BeSe2Zn (Cm)
functional: SG4
calculated band gap Eg: 2.27 eV

BMgPtRh2 (P4/mmm)
functional: LDA
calculated band gap Eg: 0.00 eV

AgFeSb (P4/nmm)
functional: HISS
calculated band gap Eg: 0.00 eV

Mg2O7SrZr2 (Imm2), same cell size and shape as SrMg2Ti2O7
functional: DD-RSH-CAM
calculated band gap Eg: 6.62 eV